DFT results

niobium diphosphide in C2/m, no. 12 by DFT-PBEsol => average Nb-site bond length (11 nearest neighbors) 2.734 angstrom